## Ni5O8 (C2/m), at 300 K
r2SCAN+U results
phonon frequency below which 50% of the heat is carried: 90 cm^-1
phonon frequency below which 90% of the heat is carried: 197 cm^-1

## Rb2TiTeO6 (R3), absolute temperature 600 K
r²SCAN results
phonon frequency below which 50% of the heat is carried: 48 cm^-1
phonon frequency below which 90% of the heat is carried: 179 cm^-1

## CuAlHfS4 (Imma), absolute temperature 300 K
r²SCAN results
phonon frequency below which 50% of the heat is carried: 38 cm^-1
phonon frequency below which 90% of the heat is carried: 122 cm^-1

## L21 Ru2TiSi, absolute temperature 600 K
r²SCAN results
phonon frequency below which 50% of the heat is carried: 164 cm^-1
phonon frequency below which 90% of the heat is carried: 271 cm^-1